First-principles data

the gas-phase dissociation ZnCl(NC4H8)⁺ → Zn(NC4H8)⁺ + Cl, ligand: pyrrolidino
functional: ωB97M-V//ωB97X-D3(BJ)
remark: not checked against measurements
ΔE_diss(0 K): 4.05 eV

F-43m InAs with [Sn_In] = 1.1×10²¹ cm⁻³ (6.25% of In sites), ordered doping with neutral centers, lattice parameters constrained to undoped r2SCAN+rVV10 values, excluding spin-orbit coupling
functional: TASK on r2SCAN geometries
remark: not checked against measurements
number of free electrons donated by each dopant atom: 1

lone Ru adatom on two epitaxial Ni monolayers strained to the in-plane lattice of the underlying Cu(111)
functional: transition-state theory on RPBE with PBEsol's prefactor
remark: not checked against measurements; the added element's arrangement is assumed; only a scale, as the barrier is under 3 kT
site-to-site jump frequency per path along the easiest direction at 250 °C: 3e+11 s⁻¹
site-to-site jump frequency per path along the easiest direction at 400 °C: 4.9e+11 s⁻¹

InGaZnO4 in P2/m, Li on Zn's site, Ga and Zn ordered in rows, charge -1
functional: r2SCAN
remark: such values missed their lab check, which had only other elements
initial-state Ga 2p core-level shift (CLS) in binding energy vs. pristine bulk, mean over 2 atoms 3.1 Å from the defect centre: -0.49 eV
initial-state Zn 2p core-level binding energy shift relative to the pristine crystal for an atom 3.2 Å from the defect center: -0.46 eV
initial-state Zn 2p core-level shift (CLS) in binding energy vs. pristine bulk, mean over 2 atoms 3.3 Å from the defect centre: -0.35 eV
initial-state Ga 2p core-level shift (CLS) in binding energy vs. pristine bulk, mean over 4 atoms 3.3 Å from the defect centre: -0.39 eV
initial-state In 3d core-level binding energy shift relative to the pristine crystal for an atom 3.5 Å from the defect center: -0.34 eV

OH-terminated α-cristobalite SiO2(101) (4.9 single silanols/nm²), etch step F2(g) → F (near the surface, with no covalent bond to it) + F (on the site's own Si), with none of the surface's bonds parted, where F isn't free, but shares its unpaired electron with O, 2.1 Å away (the first reaction of F2 near the Si-O back bond of (*O)3SiF), lateral cell area of 1.63 nm²
functional: r2SCAN+rVV10
difference in zero-point energy between the transition state and the adsorbed state (TS minus adsorbed): -0.05 eV
ZPE correction to ETS (referenced to separated reactants): -0.03 eV
ZPE correction to the adsorption energy before reaction: 0.02 eV

nitrogen incorporated in place of oxygen in an amorphous oxide of In, Ga and Zn in the atomic ratio 5:1:6, at an O site with original bond lengths of 1.94, 1.97 and 2.03 Å (Zn–O) and 2.10 Å (In–O)
functional: r2SCAN
remark: a learned potential made the glass; not checked against measurements, and a related check on crystals missed; a single hole may be bound too weakly; one site in one model; in a larger cell the conduction band may take its electrons
Ec − ε(0/-): 0.02 eV
ε(0/-) − Ev: 1.00 eV

gaseous CoCl(CO)2, name: dicarbonylchlorocobalt
functional: ωB97X-D3(BJ)
energy of zero-point vibrations: 0.441 eV
lowest vibrational frequency in the harmonic approximation: 45 cm^-1
highest harmonic frequency ω_max: 2230 cm^-1

Ti(OMe)4 adsorbed on fluorinated monoclinic HfO2(-111), with 18.3 F per nm², molecular adsorption, coverage 0.76 nm⁻²
functional: r2SCAN+rVV10
remark: the surface is metastable, as it has a lower form; a bond of the surface opens
surface deformation energy: 2.52 eV
ΔE_def of the adsorbate: 1.35 eV
interaction energy of the deformed adsorbate and surface: -6.31 eV
non-local dispersion part of the adsorption energy: -0.60 eV

an O vacancy near the interface of amorphous ZrO2 on amorphous SiO2, 0.3 Å into the amorphous ZrO2 from interface 1, total charge +2, reaction: H in the O vacancy + H on a nearby anion → the vacancy + H2
functional: HSE06
remark: one path at one site in one model; not checked against measurements
reverse activation energy: 1.59 eV

Al(acac)(CH3)2 on the Mo(110) surface, acac: acetylacetonate
functional: detailed balance with unit sticking on r2SCAN+rVV10//rev-vdW-DF2
remark: the same calculation in rev-vdW-DF2 missed its lab check on binding energies; some starts fell apart, so it may be short-lived
log10 of the desorption rate constant in s⁻¹ at 200 °C: -16.3
log10 of the desorption rate constant in s⁻¹ at 300 °C: -9.9
log10 of the desorption rate constant in s⁻¹ at 400 °C: -5.4

diamond cubic Si in Fd-3m, (C_Si + Bi_Si) complex, C3v-symmetric defect, net charge 0
functional: RPBE at r2SCAN's lattice
mean bond length d_C–Si from the defect C to its 3 nearest Si atoms (64-atom host supercell, 1×1×1 k-mesh): 1.952 Å

a-In–Ga–Zn–O with cation ratio In:Ga:Zn = 3:1:2, In atom (bonded to 6 O; 3.95 Å from the defect) at interstitial H (charge -1; as a hydroxyl; nearest metals In at 2.3 Å, In at 2.4 Å, In at 2.4 Å, In at 2.8 Å and In at 2.9 Å)
functional: HSE06 on r2SCAN geometries
remark: such values missed their lab check, which had only other elements; a learned potential made the glass; it may ionize in a larger cell; metals trap two of the electrons, and in HSE06 such forms are almost never as stable as charge +1
¹¹⁵In nuclear quadrupole coupling constant (C_Q): -242 MHz

bare Ru(0001), reaction Ru(dmbd)(CO)3 → Ru(dmbd)(CO)2* + CO* (Ru(dmbd)(CO)3 = tricarbonyl(2,3-dimethylbutadiene)ruthenium) at a full inhibitor layer of ethanol (bound by EtOH → C2H5O* + ½ H2; 5.7 per nm²), 1.57 nm² cell, gas at 10 Pa
functional: transition-state theory on r2SCAN+rVV10
remark: not checked against measurements; from a constrained structure, not a true saddle; the inhibitors move aside, over an unknown barrier; the top may be a constrained point on the way into the layer; with estimated vibrations
Arrhenius activation energy of the reaction from the adsorbed state at 250 °C: 1.19 eV
log10(A / s⁻¹) for the reaction from the adsorbed state at 250 °C: 12.1
lg(k/s⁻¹) for the reaction starting from the adsorbed state, 250 °C: 0.7
log10 of the backward rate constant (s⁻¹) at 250 °C: -6.8
log10 of the reaction probability at 250 °C: -14.1

the aqueous cleavage of the Si-Ge bond of SiH2(GeH3)-GeH3 (a cluster model of SiGe) by water (helped by H3PO4), 3 further explicit waters, etchant at 1 mol/L, direct path with no adduct
functional: ωB97M-V/C-PCM//B3LYP-D4
remark: this method missed its lab check; a structure keeps a stray imaginary mode
ΔG(INT) relative to isolated reactants (bond cleaved, new group on central atom, T = 25 °C): 127.1 kJ mol⁻¹

wurtzite AlN in P63mc, (v_Al + Y_Al) complex, total magnetization (μB): 2 for q = +1, 3 for q = 0, metastable minimum for q = +1
functional: HSE06
remark: the same atoms are lower as another defect; may be a broken-symmetry spin state; the spin is unsure
ΔQ (+1/0): 1.97 amu^½ Å
maximum atomic displacement between charge states +1 and 0: 0.20 Å

a-In-Zn-O (cation ratio In:Zn = 1:2), In atom (with a share of the trapped electrons; neighbours O at 2.07, 2.11, 2.26 and 2.33 Å; nearest metal In at 3.05 Å; 2.78 Å from the defect) at interstitial H (charge -1; as a hydroxyl; nearest metals Zn at 2.4 Å, Zn at 2.5 Å, In at 2.6 Å, In at 2.6 Å and In at 2.8 Å)
functional: LAK on r2SCAN geometries
remark: such values missed their lab check, which had only other elements; a learned potential made the glass; it may ionize in a larger cell; metals trap two of the electrons, and in HSE06 such forms are almost never as stable as charge +1; includes a lasting rearrangement of the glass; the sign means little, as η is near 1
¹¹⁵In nuclear quadrupole coupling constant (C_Q): 225 MHz
asymmetry parameter η of the electric field gradient tensor: 0.88

NbN in P-6m2, v_N[0], with pure nitrogen as the reservoir for the removed atom
functional: RPBE on rescaled r2SCAN geometries
remark: not checked against measurements
formation energy: 3.76 eV

gas-phase EI fragmentation pathway SnH(NH2)2 + e⁻ → Sn(NH2)2 + H⁺ + 2e⁻
functional: r2SCAN-D4//ωB97X-D3(BJ)
remark: not checked against measurements
thermodynamic threshold (T = 0 K): 14.77 eV

gaseous Co(CO)2(NO)(NH3), name: amminedicarbonyl(nitrosyl)cobalt
functional: ωB97M-V//ωB97X-D3(BJ)
remark: spin-contaminated
proportion of Co 3d character in the vertically ionised molecular orbital: 47 %
proportion of N 2p character in the vertically ionised molecular orbital: 24 %
proportion of O 2p character in the vertically ionised molecular orbital: 20 %
proportion of C 2p character in the vertically ionised molecular orbital: 4 %
r_rms of the orbital vacated on vertical ionisation: 1.6 Å

neutral Nb atom interacting with a neutral Pd atom in vacuum, lowest state found, V(r)/(Z_1Z_2e²/4πε_0r)
functional: scalar-relativistic r2SCAN
remark: not checked against measurements
screening function at r = 2.2 Å: -0.000213

β-Si3N4(0001) slab capped with 6.0 NH2/nm² and 6.0 NH/nm², etch step (*N)2(*NH)Si(OH) + HF(g) + H2O(g) → (*N)2SiF(OH)···*NH2 + H2O(g) (HF adding across the Si-N back bond (to *NH), with H2O as the proton's relay), periodic slab with a lateral area of 1.50 nm²
functional: rev-vdW-DF2//r2SCAN+rVV10
remark: r2SCAN+rVV10 missed its lab check on barriers
activation barrier relative to the adsorbed reactants: 1.24 eV
relative TS energy (separated reactants = 0): 0.01 eV
Ea,rev (from an intermediate): 0.71 eV

neutral Pd atom interacting with a neutral Ag atom in vacuum, lowest-lying electronic state obtained
functional: scalar-relativistic r2SCAN
energy of the HOMO with the atoms 2.4 Å apart: -4.94 eV

C14 Laves phase Os2Lu
functional: LAK
remark: not checked against measurements
total Fermi surface area, summed over both spins: 28.3 Å⁻²
average Fermi velocity: 3.52 ×10⁵ m/s
electronic density of states at the Fermi energy, N(EF): 0.986 states/(eV atom)

adsorbed gold cluster of 5 atoms on clean GaN(10-10), minimum-energy surface-parallel geometry
functional: r2SCAN+rVV10
remark: the flat form isn't level
shortest Au-Au distance in the cluster: 2.56 Å
shortest distance to a surface N atom: 2.13 Å
total Bader charge of the cluster: -0.40 e
net Hirshfeld spin moment of the cluster: 0.5 Bohr magnetons
E_adh, frozen free-cluster reference (positive = bound): 6.95 eV